First-principles data

rev-vdW-DF2 predicts that CHCHCCH(ads) on Ru(10-15) has a shortest interfacial C–Ru bond, adsorbate C to surface Ru of 2.03 Å, a largest C-H bond length inside the adsorbate of 1.15 Å and a r_max(C–C), adsorbate-internal bonds of 1.44 Å.